Calculated properties

Calculations on KSnCO7P (#4) with r²SCAN yield a mean Bader basin volume V_Bader of K of 21.4 Å3, a mean Bader basin volume V_Bader of Sn of 10.0 Å3, a mean Bader basin volume V_Bader of C of 3.3 Å3, a mean Bader basin volume V_Bader of P of 2.7 Å3 and a mean Bader basin volume V_Bader of O of 16.4 Å3.

With r²SCAN, we obtain for Ru5CoZr2B2 (#127) a mean Bader basin volume V_Bader of Zr of 12.1 Å3, a mean Bader basin volume V_Bader of Co of 11.6 Å3, a mean Bader basin volume V_Bader of Ru of 16.1 Å3 and a mean Bader basin volume V_Bader of B of 7.7 Å3.

With r2SCAN+rVV10, we obtain for C20H24CuN18O8 (#2) a mean Bader basin volume V_Bader of Cu of 9.4 Å3, a mean Bader basin volume V_Bader of C of 9.4 Å3, a mean Bader basin volume V_Bader of O of 16.2 Å3, a mean Bader basin volume V_Bader of N of 11.4 Å3 and a mean Bader basin volume V_Bader of H of 5.1 Å3.

Calculations on Al6PtDy2Si4 (#166) with r²SCAN yield a mean Bader basin volume V_Bader of Dy of 17.5 Å3, a mean Bader basin volume V_Bader of Pt of 39.1 Å3, a mean Bader basin volume V_Bader of Al of 7.6 Å3 and a mean Bader basin volume V_Bader of Si of 33.0 Å3.

Calculations on MoVP (#62) with r²SCAN yield a mean Bader basin volume V_Bader of V of 9.7 Å3, a mean Bader basin volume V_Bader of Mo of 14.4 Å3 and a mean Bader basin volume V_Bader of P of 15.5 Å3.

With r²SCAN, we obtain for Ga12Ir6Ba (#166) a mean Bader basin volume V_Bader of Ba of 26.7 Å3, a mean Bader basin volume V_Bader of Ir of 22.2 Å3 and a mean Bader basin volume V_Bader of Ga of 14.0 Å3.

With r²SCAN, we obtain for IrRu2 (#62) a mean Bader basin volume V_Bader of Ru of 13.0 Å3 and a mean Bader basin volume V_Bader of Ir of 15.1 Å3.

With r²SCAN, we obtain for Pd2ScSi2 (#36) a mean Bader basin volume V_Bader of Sc of 11.7 Å3, a mean Bader basin volume V_Bader of Pd of 19.0 Å3 and a mean Bader basin volume V_Bader of Si of 15.1 Å3.

Calculations on Mg5Ca6Sr (#65) with r²SCAN yield a mean Bader basin volume V_Bader of Sr of 29.2 Å3, a mean Bader basin volume V_Bader of Ca of 19.6 Å3 and a mean Bader basin volume V_Bader of Mg of 52.0 Å3.

Calculations on Ta2GaC (R-3m) with r²SCAN yield a mean Bader basin volume V_Bader of Ta of 13.7 Å3, a mean Bader basin volume V_Bader of Ga of 19.2 Å3 and a mean Bader basin volume V_Bader of C of 10.9 Å3.

Calculations on PtRa2H4 (#139) with r²SCAN yield a mean Bader basin volume V_Bader of Ra of 30.0 Å3, a mean Bader basin volume V_Bader of Pt of 32.6 Å3 and a mean Bader basin volume V_Bader of H of 10.2 Å3.

With r2SCAN+rVV10, we obtain for ZrCr2Na3Te6 (#12) a mean Bader basin volume V_Bader of Na of 10.0 Å3, a mean Bader basin volume V_Bader of Cr of 13.1 Å3, a mean Bader basin volume V_Bader of Zr of 15.2 Å3 and a mean Bader basin volume V_Bader of Te of 42.4 Å3.

With r²SCAN, we obtain for GaLiNa2F6 (#14) a mean Bader basin volume V_Bader of Na of 8.0 Å3, a mean Bader basin volume V_Bader of Li of 2.9 Å3, a mean Bader basin volume V_Bader of Ga of 6.4 Å3 and a mean Bader basin volume V_Bader of F of 13.8 Å3.

Calculations on Sn6Au2AgPt (#14) with r²SCAN yield a mean Bader basin volume V_Bader of Pt of 24.2 Å3, a mean Bader basin volume V_Bader of Ag of 20.8 Å3, a mean Bader basin volume V_Bader of Au of 24.8 Å3 and a mean Bader basin volume V_Bader of Sn of 23.5 Å3.

Calculations on Sc3S4 (I4/mmm) with r²SCAN yield a mean Bader basin volume V_Bader of Sc of 10.2 Å3 and a mean Bader basin volume V_Bader of S of 26.8 Å3.

With r2SCAN+rVV10, we obtain for AgSbCl6 (#12) a mean Bader basin volume V_Bader of Ag of 18.8 Å3, a mean Bader basin volume V_Bader of Sb of 12.5 Å3 and a mean Bader basin volume V_Bader of Cl of 28.8 Å3.

With r2SCAN+rVV10, we obtain for CsSb2Br7 (P-1) a mean Bader basin volume V_Bader of Cs of 38.9 Å3, a mean Bader basin volume V_Bader of Sb of 22.0 Å3 and a mean Bader basin volume V_Bader of Br of 38.3 Å3.

Calculations on Zr2MgN (#160) with r²SCAN yield a mean Bader basin volume V_Bader of Mg of 11.1 Å3, a mean Bader basin volume V_Bader of Zr of 22.2 Å3 and a mean Bader basin volume V_Bader of N of 12.5 Å3.

With r²SCAN, we obtain for WNbRbO6 (#74) a mean Bader basin volume V_Bader of Rb of 29.9 Å3, a mean Bader basin volume V_Bader of Nb of 8.8 Å3, a mean Bader basin volume V_Bader of W of 8.5 Å3 and a mean Bader basin volume V_Bader of O of 15.2 Å3.

With r²SCAN, we obtain for LaYPdCu (F-43m) a mean Bader basin volume V_Bader of La of 22.4 Å3, a mean Bader basin volume V_Bader of Y of 17.1 Å3, a mean Bader basin volume V_Bader of Pd of 28.8 Å3 and a mean Bader basin volume V_Bader of Cu of 23.6 Å3.

Calculations on GaAgMgLa (#216) with r²SCAN yield a mean Bader basin volume V_Bader of La of 22.8 Å3, a mean Bader basin volume V_Bader of Mg of 8.1 Å3, a mean Bader basin volume V_Bader of Ag of 29.8 Å3 and a mean Bader basin volume V_Bader of Ga of 31.4 Å3.

With r²SCAN, we obtain for AlZn2MgBa (#119) a mean Bader basin volume V_Bader of Ba of 27.9 Å3, a mean Bader basin volume V_Bader of Mg of 9.0 Å3, a mean Bader basin volume V_Bader of Zn of 29.3 Å3 and a mean Bader basin volume V_Bader of Al of 23.8 Å3.

Calculations on Ga7CuBa2 (#115) with r²SCAN yield a mean Bader basin volume V_Bader of Ba of 25.8 Å3, a mean Bader basin volume V_Bader of Cu of 18.5 Å3 and a mean Bader basin volume V_Bader of Ga of 21.1 Å3.

With r2SCAN+U, we obtain for NpMnRbBr6 (#163) a mean Bader basin volume V_Bader of Rb of 30.5 Å3, a mean Bader basin volume V_Bader of Mn of 12.5 Å3, a mean Bader basin volume V_Bader of Np of 22.6 Å3 and a mean Bader basin volume V_Bader of Br of 42.2 Å3.